CdFe₂Te₄ in I4̄ | r2SCAN | ρ_calc 5.46 g/cm³ | E_hull (compound itself excluded from the hull) 87 meV per atom | cohesion energy 2.93 eV per atom
NiFeAl₂S₅ in C2 | r²SCAN+rVV10 | ρ_calc 3.06 g/cm³ | E_hull (compound itself excluded from the hull) 65 meV per atom | cohesion energy 4.50 eV per atom
Sr₂FeAuS₄ in Pm | r2SCAN | ρ_calc 4.80 g/cm³ | E_hull (compound itself excluded from the hull) 66 meV per atom | cohesion energy 4.31 eV per atom
ZrSn₂S₄ in C2/m | r²SCAN+rVV10 | ρ_calc 4.47 g/cm³ | E_hull (compound itself excluded from the hull) 87 meV per atom | cohesion energy 4.59 eV per atom